Computed values

ScCoBN [P4/nmm], Bi substituting for Sc, 1 in 8 by mBEEF => density of states within about 0.4 eV of the Fermi level 0.293 states/eV per atom
monoclinic Hf₄Ta₃C₇ [C2/m] by WC => density of states within about 0.4 eV of the Fermi level 0.249 states/eV per atom